Computed values

## titanium mononitride (Fm-3m), (001)[110] shear loading, all other σ_ij = 0
r2SCAN results
linear-elastic shear modulus: 184 GPa

## lithium tantalate (R3c), LiNbO3-type, (01-12)[01-1-1] shear, other stress components relaxed
r2SCAN results
linear-elastic shear modulus: 87 GPa